Simulation summary

tetragonal Si3Ti5 (I4/mcm) by r²SCAN => density 4.37 g/cm³, cohesive energy 5.43 eV/atom, states at Fermi level 0.682 per eV per atom [lab value: Si3Ti5 (P63/mcm): density = 4.3 g/cm³]
trigonal BeMgO2 (P3m1) by r2SCAN+U => density 3.20 g/cm³
orthorhombic PoRuSe (Pca21) by optB86b-vdW => density 10.15 g/cm³, energy above competing phases 60 meV/atom
orthorhombic ordered Ta0.5Nb0.5As (Imm2) by r2SCAN+rVV10 => density 10.16 g/cm³, energy above competing phases -2 meV/atom, cohesive energy 6.02 eV/atom, states at Fermi level 0.05 per eV per atom
monoclinic AgBi3S5 (C2/m) by r2SCAN+rVV10 => density 6.76 g/cm³, cohesive energy 3.31 eV/atom [lab value: density = 6.8 g/cm³ (pavonite, calculated from X-ray cell)]
cubic H6RuScZn (F-43m) by r²SCAN => density 5.12 g/cm³, energy above competing phases 75 meV/atom, cohesive energy 3.11 eV/atom, states at Fermi level 0.45 per eV per atom
Hf2TiTaAl3 (P6mm) by r²SCAN => density 8.98 g/cm³, energy above competing phases -21 meV/atom, cohesive energy 5.61 eV/atom, states at Fermi level 0.38 per eV per atom
tetragonal O8TiV6 (I-42m) by r2SCAN+U => density 5.06 g/cm³, energy above competing phases 17 meV/atom